1. reaction Ru(EtCp)(dmpd)* → Ru(CH3C(CH)CHC(CH2)CH3)(EtCp)* + H* on Ru(0001) precovered with 7.5 NH per nm², 1.59 nm² cell, dmpd: 2,4-dimethylpentadienyl: optB88-vdW//rev-vdW-DF2 (remark: the same calculation in rev-vdW-DF2 missed its lab check on clean surfaces' barriers) forward barrier Ea,fwd, referenced to the adsorbed reactant 0.88 eV
2. scission of surface-bound Mo(CO)6 into surface-bound Mo(CO)5 and CO on Mo(111): r2SCAN+rVV10//rev-vdW-DF2 (remark: the same calculation in rev-vdW-DF2 missed its lab check) forward barrier Ea,fwd, referenced to the adsorbed reactant 0.08 eV, transition-state energy referenced to the vapor-phase reactant -4.92 eV